r2SCAN+rVV10 predicts that a single Ta atom adsorbed on clean ZrN(100) (remark: the program warned about an electronic state) has a d<sub>TS</sub>(ad–N), shortest, lowest-barrier hop of 2.01 Å, a z<sub>TS</sub> − z<sub>top</sub>(clean) for the lowest-barrier hop of 1.67 Å, a Bader charge at the transition state for the most favourable hop of 0.35 e and a magnitude of the adatom's Hirshfeld spin moment at the transition state of the lowest-barrier hop of 0.34 μB. r2SCAN+rVV10 predicts that a single Sn atom adsorbed on clean GaN(10-10) has a d<sub>TS</sub>(ad–N), shortest, lowest-barrier hop of 2.15 Å, a z<sub>TS</sub> − z<sub>top</sub>(clean) for the lowest-barrier hop of 1.80 Å, a Bader charge at the transition state for the most favourable hop of 0.55 e and a magnitude of the adatom's Hirshfeld spin moment at the transition state of the lowest-barrier hop of 0.06 μB.